Calculations on the (1 0 0) facet of rammelsbergite (nickel diarsenide) (film thickness 11.7 Å) with DFT-LDA yield a density of states within about 0.2 eV of the Fermi level of 0.312 states/eV per atom. With DFT (PBEsol), we obtain for a C_N center (next to 4 Nb and 2 Ta) in TaNbN₂ (Pmm2, orthorhombic) (doped with 25% carbon) a lattice constant a of 2.855 Å, a lattice constant b of 2.952 Å, a lattice constant c of 5.120 Å, a mean distance from the doped site to its 6 nearest neighbours of 2.219 Å and a change in volume per atom of 1.255 %.